Computed values

formula; case; method; remark; bond distance R(F–S) [angstrom]; vertical offset Δz from the highest non-H atom of the pre-adsorption surface [angstrom]
bare TiN(100); "F atom (in F2S, which has no bond to the surface; bonded to S; one of 2 alike) of reacted SF6 (split into F2S (with no bond to the surface) and 4 × F (on Ti)), coverage 0.86 per nm²"; r2SCAN+rVV10; other products may be lower; 1.61; 5.2
bare Ru(0001); "F atom (in F3S; bonded to S; one of 3 alike) of reacted SF6 (split into F3S (on Ru) and 3 × F (on Ru)), coverage 0.99 per nm²"; r2SCAN+rVV10; other products may be lower; 1.59; 3.1